Calculated properties

Calculations on a neutral V vacancy in Hf2V3Rh [R-3m] (24-atom cell) with r2SCAN yield an average outward relaxation of the first-neighbor shell around the defect of -0.053 Å and a largest atomic shift in the host crystal of 0.094 Å.
Calculations on the neutral point defect W$_\text{Pt}$ (next to 9 Pt and 3 W) in WPt$_5$ [No. 155] (24 atoms per supercell) with r2SCAN yield an average outward relaxation of the first-neighbor shell around the defect of -0.021 Å and a largest atomic shift in the host crystal of 0.070 Å.
Calculations on the neutral point defect V$_\text{Mg}$ in Ba$_2$Mg$_3$Al [No. 166] (24 atoms per supercell) with r2SCAN yield an average outward relaxation of the first-neighbor shell around the defect of 0.145 Å and a largest atomic shift in the host crystal of 0.268 Å.
With r2SCAN, we obtain for the neutral point defect V$_\text{Rh}$ (site 2 of 2) in BaRh$_2$Si$_9$ [No. 2] (48 atoms per supercell) an average outward relaxation of the first-neighbor shell around the defect of -0.068 Å and a largest atomic shift in the host crystal of 0.186 Å.
With r2SCAN, we obtain for the neutral point defect Ca$_\text{Ga}$ (site 2 of 3) in Ca$_2$Cu$_3$ZnGa$_4$ [No. 115] (30 atoms per supercell) an average outward relaxation of the first-neighbor shell around the defect of 0.221 Å and a largest atomic shift in the host crystal of 0.263 Å.
With r2SCAN, we obtain for the neutral point defect Ga$_\text{Sb}$ (site 1 of 5) in Ga$_3$Al$_3$AsSb$_5$ [No. 156] (36 atoms per supercell) an average outward relaxation of the first-neighbor shell around the defect of -0.151 Å and a largest atomic shift in the host crystal of 0.174 Å.
Calculations on the neutral point defect V$_\text{N}$ (6-fold site) in LiSr$_2$Fe$_2$N$_3$ [No. 15] (32 atoms per supercell) with PBEsol yield an average outward relaxation of the first-neighbor shell around the defect of 0.007 Å and a largest atomic shift in the host crystal of 0.161 Å.
With r2SCAN, we obtain for the neutral point defect Ge$_\text{Sn}$ in SnGe$_5$ [No. 25] (24 atoms per supercell) an average outward relaxation of the first-neighbor shell around the defect of -0.126 Å and a largest atomic shift in the host crystal of 0.133 Å.
With r2SCAN, we obtain for a neutral Ti-on-Mo antisite (site 4 of 4) in TiNbMo6 [Amm2] (32-atom cell) an average outward relaxation of the first-neighbor shell around the defect of 0.026 Å and a largest atomic shift in the host crystal of 0.033 Å.
Calculations on the neutral point defect Al$_\text{Ga}$ (site 1 of 2) in InGa$_2$Al$_5$P$_8$ [No. 6] (32 atoms per supercell) with r2SCAN yield an average outward relaxation of the first-neighbor shell around the defect of 0.001 Å and a largest atomic shift in the host crystal of 0.007 Å.
With r2SCAN, we obtain for the neutral point defect V$_\text{B}$ in B$_2$AsP [No. 115] (32 atoms per supercell) an average outward relaxation of the first-neighbor shell around the defect of 0.001 Å and a largest atomic shift in the host crystal of 0.098 Å.
With r2SCAN, we obtain for the neutral point defect V$_\text{Sr}$ in double perovskite Sr$_2$CoNbO$_6$ [No. 225] (40 atoms per supercell) (remark: doubtful: the cells may be in different spin or electronic states, so their differences needn't come from the stated change) an average outward relaxation of the first-neighbor shell around the defect of 0.076 Å and a largest atomic shift in the host crystal of 0.129 Å.
With r2SCAN, we obtain for the neutral point defect V$_\text{As}$ in Cu$_3$AsTe$_4$ [No. 121] (32 atoms per supercell) an average outward relaxation of the first-neighbor shell around the defect of -0.175 Å and a largest atomic shift in the host crystal of 0.181 Å.
With r2SCAN, we obtain for the neutral point defect Co$_\text{Ni}$ in TiCo$_2$NiSi$_2$ [No. 11] (24 atoms per supercell) an average outward relaxation of the first-neighbor shell around the defect of -0.018 Å and a largest atomic shift in the host crystal of 0.032 Å.
With r2SCAN+D3(BJ), we obtain for the neutral point defect V$_\text{Te}$ (site 6 of 9) in Sc$_2$Bi$_3$SbTe$_9$ [No. 1] (30 atoms per supercell) an average outward relaxation of the first-neighbor shell around the defect of -0.062 Å and a largest atomic shift in the host crystal of 0.292 Å.
Calculations on the neutral point defect V$_\text{N}$ (site 1 of 3) in Hf$_6$CN$_5$ [No. 148] (48 atoms per supercell) with r2SCAN yield an average outward relaxation of the first-neighbor shell around the defect of 0.045 Å and a largest atomic shift in the host crystal of 0.097 Å.
Calculations on the neutral point defect V$_\text{Rb}$ in RbMgBO$_3$ [No. 198] (24 atoms per supercell) with r2SCAN yield an average outward relaxation of the first-neighbor shell around the defect of 0.058 Å and a largest atomic shift in the host crystal of 0.193 Å.
Calculations on a neutral Sn vacancy (site 2 of 2) in MgSn2O5 [Cmc21] (32-atom cell) with HSE06 yield an average outward relaxation of the first-neighbor shell around the defect of -0.100 Å and a largest atomic shift in the host crystal of 1.070 Å.
With r2SCAN, we obtain for a neutral Co-on-Ru antisite in MgRuCoSi [F-43m] (32-atom cell) an average outward relaxation of the first-neighbor shell around the defect of -0.026 Å and a largest atomic shift in the host crystal of 0.053 Å.
Calculations on the neutral point defect V$_\text{Fe}$ (6-fold site) in Y$_3$Fe$_8$Ni [No. 166] (36 atoms per supercell) with r2SCAN yield an average outward relaxation of the first-neighbor shell around the defect of -0.049 Å and a largest atomic shift in the host crystal of 0.176 Å.
Calculations on the neutral point defect V$_\text{Ti}$ (site 2 of 3) in LiTi$_3$O$_6$ [No. 146] (40 atoms per supercell) with r2SCAN yield an average outward relaxation of the first-neighbor shell around the defect of 0.177 Å and a largest atomic shift in the host crystal of 0.226 Å.
With r2SCAN, we obtain for the neutral point defect Ta$_\text{Mn}$ (site 3 of 5) in TaMn$_3$ [No. 156] (36 atoms per supercell) (remark: not the ground state; doubtful) an average outward relaxation of the first-neighbor shell around the defect of 0.082 Å and a largest atomic shift in the host crystal of 0.090 Å.
With r2SCAN, we obtain for the neutral point defect Al$_\text{Y}$ in YCu$_3$Al$_2$ [No. 63] (24 atoms per supercell) an average outward relaxation of the first-neighbor shell around the defect of -0.183 Å and a largest atomic shift in the host crystal of 1.341 Å.
Calculations on a neutral O vacancy in CdCoC2O6 [R-3] (40-atom cell) with HSE06 yield an average outward relaxation of the first-neighbor shell around the defect of -0.108 Å and a largest atomic shift in the host crystal of 0.532 Å.